ZrCu2Ga in Fm-3m, (110) surface, 4.3 Å film; r²SCAN; mean NN distance: 2.667 Å; height difference between the highest and lowest nuclei in the film: 2.853 Å; shortest interatomic distance: 2.632 Å
Ba2Sr3Pd in Immm, (100) surface, 11.0 Å film; r²SCAN; mean NN distance: 3.457 Å; height difference between the highest and lowest nuclei in the film: 9.290 Å; shortest interatomic distance: 2.958 Å
gallium nitride (GaN), (110)-oriented film, approximately 8 Å thick, with In on the outermost Ga sites; GGA-PBEsol; mean NN distance: 2.082 Å; geometric thickness (center to center of the outermost atoms): 6.350 Å; substituent–host nearest-neighbor distance in the film: 2.126 Å
trigonal Y3Sb2Se in P-3m1, (11-20) facet, 8.5 Å thick film; r²SCAN; mean NN distance: 2.924 Å; height difference between the highest and lowest nuclei in the film: 6.975 Å; shortest interatomic distance: 2.808 Å